First-principles data

When RbAgFeF6 [Cccm, #66] (couplings: orders-hse06, transition: Néel, kelvin: 300) is calculated with HSE06 fit to orders, Monte Carlo (remark: classical, and 622 K with the quantum factor), the antiferromagnetic ordering temperature T_N by HSE06 total-energy mapping is 263 K.
We ran HSE06 fit to orders, Monte Carlo on CrSi2O5 [C2/m, #12] (transition: Néel) and found that its antiferromagnetic ordering temperature T_N by HSE06 total-energy mapping is 304 K.
When BaFe2S4 [Fddd, #70] is calculated with HSE06 fit to orders, Monte Carlo (remark: classical, and 1010 K with the quantum factor), the antiferromagnetic ordering temperature T_N by HSE06 total-energy mapping is 718 K.
We ran HSE06 fit to orders, Monte Carlo on La2CuO4 [Cmce, #64] (transition: Néel) and found that its antiferromagnetic ordering temperature T_N by HSE06 total-energy mapping is 211 K. In the lab, it shows a Néel temperature of 300 K (approximate value).
We ran HSE06 fit to orders, Monte Carlo on AlVBO4 [Pnma, #62] (transition: Néel) and found that its antiferromagnetic ordering temperature T_N by HSE06 total-energy mapping is 51 K.
We ran HSE06 fit to orders, Monte Carlo on NaCaFeO2F2 [P4/nmm, #129] (remark: classical, and 497 K with the quantum factor) and found that its antiferromagnetic ordering temperature T_N by HSE06 total-energy mapping is 355 K.
We ran HSE06 fit to orders, Monte Carlo on NiFeHTeO6 [P2_1, #4] (transition: Néel) and found that its antiferromagnetic ordering temperature T_N by HSE06 total-energy mapping is 131 K.
We ran HSE06 fit to orders, Monte Carlo on CrF3 [Imma, #74] (transition: Néel) and found that its antiferromagnetic ordering temperature T_N by HSE06 total-energy mapping is 62 K. Experiment gives CrF3 (VF3 type, R-3c) a Néel temperature of 69.8 K (canted antiferromagnet).